DFT results

Crystal, Space group, Functional, Calculated energy gap [eV]
rhombohedral Ba₆AgAu₂P, #146, HSE06, 0.00
rhombohedral La₈Bi₄AsTe₃, #166, r2SCAN+rVV10, 0.00